Computed values

1. trigonal NiZnInBi (No. 156): MACE-MPA-0 (machine-learned potential) C44 27.52 GPa, Poisson's ratio ν_H in the Hill approximation 0.309, longitudinal acoustic velocity (polycrystalline average) 3.198 km s⁻¹, transverse sound velocity v_t of the polycrystalline aggregate 1.682 km s⁻¹, Debye temperature from elastic wave velocities 203.1 K
2. Cd2STe (P-4m2): PET-OMat-S+D3(BJ) (machine-learned potential) C44 16.72 GPa, Poisson's ratio ν_H in the Hill approximation 0.373, longitudinal acoustic velocity (polycrystalline average) 3.494 km s⁻¹, transverse sound velocity v_t of the polycrystalline aggregate 1.570 km s⁻¹, Debye temperature from elastic wave velocities 170.2 K
3. RuNiAl2 (P4/mmm): MACE-MPA-0 (machine-learned potential) C44 100.7 GPa
4. rhombohedral Al2CS (No. 160): PET-OMAD-S (machine-learned potential) C44 47.02 GPa
5. rhombohedral ScInAlGaO6 (No. 146): MACE-MPA-0 (machine-learned potential) C44 74.72 GPa, maximum zone-centre vibrational frequency of the computational cell 640.2 cm⁻¹, E_mix (ref. ScInAl2O6 and ScInGa2O6, both R3) 3.922 meV per atom, Poisson's ratio ν_H in the Hill approximation 0.290, longitudinal acoustic velocity (polycrystalline average) 7.115 km s⁻¹, transverse sound velocity v_t of the polycrystalline aggregate 3.868 km s⁻¹
6. trigonal AlGa3Te2SeS (No. 156): PET-OMAD-S+D3(BJ) (machine-learned potential) C44 11.95 GPa, maximum zone-centre vibrational frequency of the computational cell 407.1 cm⁻¹, E_mix (ref. Ga4Te2SeS and Al4Te2SeS, both P3m1) 14.61 meV per atom, Poisson's ratio ν_H in the Hill approximation 0.265
7. hexagonal Zr6GaTe2 (No. 189): PET-OMat-S (machine-learned potential) C44 53.53 GPa, maximum zone-centre vibrational frequency of the computational cell 266.6 cm⁻¹, Poisson's ratio ν_H in the Hill approximation 0.311, longitudinal acoustic velocity (polycrystalline average) 4.816 km s⁻¹, transverse sound velocity v_t of the polycrystalline aggregate 2.523 km s⁻¹, Debye temperature from elastic wave velocities 300.0 K
8. rhombohedral PdZnAl4 (No. 166): PET-MAD-S 1.6 (machine-learned potential) C44 51.44 GPa, Poisson's ratio ν_H in the Hill approximation 0.271, longitudinal acoustic velocity (polycrystalline average) 6.048 km s⁻¹, transverse sound velocity v_t of the polycrystalline aggregate 3.391 km s⁻¹, Debye temperature from elastic wave velocities 434.6 K